cubic InP (#216), In-vacancy-assisted migration of In-site Hf, path: the lowest for long-range travel, charge -2 / DFT-PBEsol (remark: the same calculation in r2SCAN missed its lab check) / lowest principal value of the elastic dipole difference, saddle point minus orientation-averaged ground state (positive = expansive): -2.0 eV / intermediate principal value of the saddle-point elastic dipole tensor relative to the orientation-averaged ground state (positive = expansive): 1.6 eV / largest principal value of the saddle-point elastic dipole tensor relative to the orientationally averaged ground-state dipole tensor (positive for lattice expansion): 4.5 eV